Computed values

[the RPA on two polymorphs (on PBEsol's orbitals)] BeSiN2 (P-4m2, tetragonal): E_RPA − E_RPA(other polymorph) = 6 meV atom⁻¹